DFT results

hexagonal Cu-Al-Sn compound Cu12Al3Sn in P-6m2, #187 was studied in GGA-PBEsol (remark: doubtful), where its energy of mixing from Cu3Sn and Cu3Al in the P63/mmc structure equals 13.86 meV/atom.